First-principles data

With RPBE//rev-vdW-DF2, we obtain for the elementary step CH$_{3}$OH* → CH$_{3}$* + OH* on θ-CuAl$_{2}$(001) with Al termination (remark: not checked against measurements) a Δ$_{r}$E for separately adsorbed species of -1.65 eV. With RPBE//rev-vdW-DF2, we obtain for *SiCl(CH$_{3}$)$_{3}$ → *Si(CH$_{3}$)$_{3}$ + *Cl over Mo(110) (remark: not checked against measurements) a Δ$_{r}$E for separately adsorbed species of -1.03 eV. Calculations on the reaction [C4H12NSi]* + Ru(dmbd)(CO)3 → [C4H12NSi]Ru(dmbd)(CO)2* + CO (Ru(dmbd)(CO)3 = tricarbonyl(2,3-dimethylbutadiene)ruthenium) at a full inhibitor layer of bis(dimethylamino)dimethylsilane (bound by SiMe2(NMe2)2 + H* → SiC4H12N* + C2H7N; 2.1 per nm²), less one molecule per cell, on amorphous SiO$_{2}$ with 4.1 OH per 100 Å² of surface (supercell area of 1.45 nm²) with rev-vdW-DF2//r2SCAN+rVV10 (remark: not checked against measurements; one patch of a glass that a learned potential made; the reference layer relaxed to a lower form; the slab has a lower form) yield a reaction energy with the products still adsorbed, referenced to the separated reactants of 0.84 eV and an overall reaction energy, separated reactants to separated products of 1.01 eV. Calculations on SiH$_{3}$SiH* → SiH$_{3}$* + SiH* on Si-terminated tetragonal MoSi$_{2}$(112) with optB88-vdW//rev-vdW-DF2 (remark: not checked against measurements; the surface itself rearranges) yield a Δ$_{r}$E for separately adsorbed species of -0.23 eV.